Computed values

DFT (LDA) predicts that a neutral Sc vacancy (site 1 of 2) in Y2Sc3GaN6 (space group C2/m) (36-atom cell) (remark: doubtful) has a total spin moment m_s of the cell of 0.428 μB and a highest spin magnetic moment among all atomic sites of 0.061 μB.
r²SCAN+rVV10 gives Sb at the Te position in chalcopyrite AgInTe2 (1 in every 16 substituted) (remark: doubtful: the moment doesn't fit the electron count, so bands are partly filled on this k-mesh) a total spin moment m_s of the cell of 0.750 μB and a highest spin magnetic moment among all atomic sites of 0.182 μB.
DFT-r2SCAN predicts that P at the C position in RbCN4HO (space group P-1) (1 in every 6 substituted) has a total spin moment m_s of the cell of 1 μB and a highest spin magnetic moment among all atomic sites of 0.145 μB.
DFT-r2SCAN gives Sn substituting for As (site 1 of 3) in Pb2As3O6Br (space group P21/m) (1 in 12) a total spin moment m_s of the cell of 1 μB.